{"compound": "Ba₂AgCuSb₂", "space_group": "P6̄m2", "method": "HSE06", "CBM effective mass [mₑ]": 0.27}
{"compound": "In₄PAsSb₂", "space_group": "Amm2", "method": "HISS", "CBM effective mass [mₑ]": 0.04}
{"compound": "Hf2N2S", "space_group": "P63/mmc", "method": "mBJ", "CBM effective mass [mₑ]": 0.46}
{"compound": "CsAgSnCl₆", "space_group": "P312", "method": "SOGGA11", "CBM effective mass [mₑ]": 0.97}
{"compound": "KRbNaBiF₆", "space_group": "F4̄3m", "method": "r2SCAN+D3(BJ)", "CBM effective mass [mₑ]": 1.21}
{"compound": "CsRb₃AuI₂Cl", "space_group": "Pm", "method": "PBEsol", "remark": "doubtful", "CBM effective mass [mₑ]": 0.75}
{"compound": "Na₂InGaH₄", "space_group": "Amm2", "method": "TASK", "CBM effective mass [mₑ]": 0.38}
{"compound": "SrCaHgF₆", "space_group": "Imm2", "method": "TASK", "CBM effective mass [mₑ]": 1.02}
{"compound": "CaSnAs₂", "space_group": "I4̄2d", "method": "r2SCAN+D3(BJ)-ATM", "CBM effective mass [mₑ]": 0.18}
{"compound": "CsAg₂RhCl₆", "space_group": "R3̄", "method": "PBEsol", "CBM effective mass [mₑ]": 2.52}
{"compound": "Cs2Rb6Te3Se", "space_group": "Fmm2", "method": "PBEsol", "CBM effective mass [mₑ]": 0.30}
{"compound": "half-Heusler TiIrSb", "space_group": "F-43m", "method": "AM05", "CBM effective mass [mₑ]": 0.63}